Computed values

- SnGeSi₄ (P3̄m1), neutral interstitial germanium (Geᵢ), 36-atom simulation cell: rev-vdW-DF2 DOS near EF (about ±0.4 eV) 0.137 states/eV per atom
- Ba2Ag4Sn3Bi (P-4m2), neutral Ag-on-Sn antisite (5-fold site), 30-atom cell: SG4 DOS near EF (about ±0.4 eV) 0.456 states/eV per atom
- Cr₂CoB₂ (P4/mbm), neutral cobalt vacancy defect (VCo), 40-atom simulation cell: DFT (PBEsol) DOS near EF (about ±0.4 eV) 0.961 states/eV per atom, spin polarisation of the electronic states near the Fermi level -11.95 %, cell spin magnetic moment 4.558 μ_B, highest spin magnetic moment among all atomic sites 0.404 μ_B
- PuOsB4 (Cmmm), neutral B interstitial, 24-atom cell: DFT (PBEsol) (remark: not the ground state) DOS near EF (about ±0.4 eV) 0.861 states/eV per atom, spin polarisation of the electronic states near the Fermi level 70.30 %, cell spin magnetic moment 17.66 μ_B, highest spin magnetic moment among all atomic sites 4.143 μ_B
- TlTe (thallium monotelluride) (C2/c), cadmium-for-thallium substitution (CdTl), 1 out of 16: HISS (remark: doubtful) DOS near EF (about ±0.4 eV) 0.118 states/eV per atom
- SrIrZn₂ (R3m), manganese-for-iridium substitution (MnIr), 1 out of 8: hybrid DFT (HSE06) DOS near EF (about ±0.4 eV) 0.386 states/eV per atom, spin polarisation of the electronic states near the Fermi level 1.21 %, cell spin magnetic moment 4.264 μ_B, highest spin magnetic moment among all atomic sites 4.437 μ_B
- La2BiO2 (I4/mmm), S substituting for O, 1 in 10: optB88-vdW DOS near EF (about ±0.4 eV) 0.195 states/eV per atom
- Sr4SbTe3 (Pm-3m): hybrid DFT (HSE06) DOS near EF (about ±0.4 eV) 0.477 states/eV per atom
- Zr₄PdPt₃Ge₄ (Pm): optB88-vdW DOS near EF (about ±0.4 eV) 0.307 states/eV per atom
- half-Heusler MgCuSb, silver-for-magnesium substitution (AgMg), 25% Ag-doped: SCAN DOS near EF (about ±0.4 eV) 0.209 states/eV per atom
- Zr₂ZnIn (P4/mmm): HISS DOS near EF (about ±0.4 eV) 0.669 states/eV per atom
- Na (Im-3m), Cd substituting for Na, 1 in 32: hybrid DFT (HSE06) DOS near EF (about ±0.4 eV) 0.439 states/eV per atom
- β-Mn-type Mo₃Al₂C, platinum-for-aluminum substitution (PtAl), 12.5% Pt-doped: DFT (r2SCAN) (remark: doubtful: the cells may differ in a second way, such as a distortion that only some of them made, so their differences needn't come from the stated change) DOS near EF (about ±0.4 eV) 0.581 states/eV per atom
- Ni₄Al (C2/m), silicon-for-aluminum substitution (SiAl), 1 out of 6: DFT (PBEsol) DOS near EF (about ±0.4 eV) 1.287 states/eV per atom
- WPd₉Zn₂ (P4/mmm): DFT (PBEsol) DOS near EF (about ±0.4 eV) 0.691 states/eV per atom
- Lu3ScGe4 (Cm): DFT (r2SCAN) DOS near EF (about ±0.4 eV) 0.422 states/eV per atom, Voigt–Reuss–Hill shear modulus 61.25 GPa, E_Hill 150.5 GPa, energy of mixing ΔE_mix (reference states: ScGe and LuGe, both in space group Cmcm) 6.517 meV per atom, ν (Hill average) 0.229, speed of sound (longitudinal, polycrystalline) 4.471 km s⁻¹